DFT results

V_O-H_i in m-zirconium oxide (charge -2, spin 1/2, on the O site with 4 Zr at a mean 2.21 Å, about C1 symmetry, nucleus: Zr with 1 H at 2.07 Å and 6 O at 2.07 to 2.31 Å, 3.27 Å from the atom with the most spin) was studied in HSE06 (remark: hardly checked against measurements for such a metal; much of the isotropic part may be the PAW potential's error; the isotropic part is numerically unsure by about 3 MHz; the orbital term is left out, and may be large; the isotropic part lacks core polarization), where its isotropic hyperfine parameter a for zirconium-91 equals 0.66 MHz.

Interstitial Ca in CaSi (Cmcm) (in an open site, not as a dumbbell, lowest such form found) was studied in PBEsol + dilute-defect thermodynamics (remark: not checked against measurements), where its Arrhenius formation energy at 300 °C at exact stoichiometry equals 3.49 eV, its effective defect formation energy E_f,eff from the local Arrhenius slope of concentration at 300 °C, off-stoichiometric with 0.2 at.% excess Ca equals 1.91 eV and its effective defect formation energy E_f,eff from the local Arrhenius slope of concentration at 300 °C, off-stoichiometric with 0.2 at.% excess Si equals 4.46 eV.

Within HSE06, B_C-O_i in 4H-carborundum (4H polytype, charge 0, spin 1/2, on the hexagonal site of C, about Cs symmetry, nucleus: Si with 3 C at 1.87 to 1.89 Å and 1 B at 1.89 Å, 1.89 Å from the atom with the most spin, mean of 2 alike) (remark: this charge is never the stable one; the isotropic part lacks core polarization) is found to have a Fermi-contact hyperfine coupling a for silicon-29 of 19.8 MHz and a b(²⁹Si) (A∥ = a + 2b) of 1.13 MHz.

The S_O defect in zeta-niobia (on the 8f site with 2 Nb neighbours at a mean 1.94 Å) was studied in r2SCAN, where its shortest S–O bond length, q = +6 equals 1.48 angstrom, its off-center displacement of S (charge state +6) equals 1.63 angstrom, its shortest S–O bond length, q = +4 equals 1.56 angstrom, its off-center displacement of S (charge state +4) equals 1.54 angstrom, its shortest S–Nb bond length, q = 0 equals 2.19 angstrom and its off-center displacement of S (charge state 0) equals 0.42 angstrom.

Within LDA on r2SCAN geometries, the γ-line for a rigid shift of 1/2[1-10] on the (110) plane of Au (gold) (Fm-3m) (remark: not checked against measurements) is found to have an unstable stacking-fault energy, relaxed only along the normal of 403 mJ/m².

The reaction Ru(PhEt)(Et-chd) → Ru(PhEt)* + Et-chd* (Ru(PhEt)(Et-chd) = (1-ethyl-1,4-cyclohexadiene)(ethylbenzene)ruthenium) at a full inhibitor layer of trimethoxy(propyl)silane (bound by Si(nPr)(OMe)3 → SiC5H13O2* + CH3O*; 1.7 per nm²) on bare TiN(100) slab (1.78 nm² cell) was studied in rev-vdW-DF2//r2SCAN+rVV10 (remark: not checked against measurements; from a constrained structure, not a true saddle; its electronic state is in doubt), where its TS energy relative to separated reactants equals 4.05 eV, its ETS − EIS, with the adsorbed state as initial state (IS) equals 4.65 eV and its increase in TS energy caused by the inhibitor, relative to the uninhibited surface, each at its best site equals 3.66 eV.

Within r2SCAN+rVV10, In_4 cluster on the bare (0001) surface of θ-TaN with Ta as the outermost layer (lowest form found, unreacted with the surface) (remark: this method missed its lab check; a larger cell may hold a lower, longer shape; the program warned about an electronic state; the slab's magnetism may be an artefact) is found to have an Eb/n relative to isolated adatoms (positive = attractive) of 0.25 eV, an adatom detachment energy (one atom, final state an isolated adatom) of 0.41 eV, an average binding energy per atom of the supported cluster, free-atom reference (positive = bound) of 3.73 eV and an E_2 + E_2 − EN (adsorbed clusters, N the total number of atoms) of 0.76 eV.

The Au_Ga defect in ZB gallium(III) arsenide (charge -2, no free-carrier scattering, 1e20 defects/cm³) was studied in PBEsol (partly with r2SCAN force constants) + T-matrix and Boltzmann transport (remark: the same calculation in r2SCAN missed its lab check on dopants that give free carriers; the defect's scattering is probably a little low; from a small supercell, whose images affect the defect strongly), where its relative decrease in lattice thermal conductivity κL at room temperature equals 47 % and its thermal resistivity increment ΔW (300 K) equals 25 m K/kW.

GaAs (F-43m) with Cd on 1.56% of the Ga sites (3.4×10²⁰ cm⁻³) (periodic array of neutral dopants, at the undoped r2SCAN lattice) was studied in r2SCAN (remark: not checked against measurements), where its (E_VBM − EF)_SOC − (E_VBM − EF)_noSOC for the rigid-band pristine host with the same number of holes equals 0.086 eV.

the reaction NiCp2* → Ni(cyclo[CCHCHCHCH])(Cp)* + H* on Ni/Si-terminated NiSi(111) precovered with 1.9 (Cp) per nm² (1.54 nm² cell) was studied in harmonic transition-state theory on rev-vdW-DF2 (remark: this method missed its lab check on clean surfaces' barriers; any barrier to entering the layer is left out; may be too fast, as any rise to the separated fragments isn't counted), where its log10(sr) at 300 °C, with sr the reactive sticking coefficient without blocking by the layer equals -0.5.

Within RPBE + Boltzmann transport with electron-phonon scattering, AlLi2Rh (F-43m) (remark: the same calculation in r2SCAN missed its lab check on Hall coefficients for a constant mean free path) is found to have an initial slope dρ_H/dB of the ordinary Hall resistivity at 295 K (negative if electron-like) of 0.476 ×10⁻¹⁰ m³/C and a Hall mobility limited by electron-phonon scattering at T = 295 K of 6.2 cm² V⁻¹ s⁻¹.

Within RPBE on rescaled r2SCAN geometries, a freestanding 0.84-nm-thick (10-10)-oriented thin film of MoP (molybdenum monophosphide) (P-6m2) (6 atomic layers, unlike faces with the top one P-terminated) (remark: this method missed its lab check on elements' work functions) is found to have an electron work function W, mean of the top and bottom sides of 4.57 eV.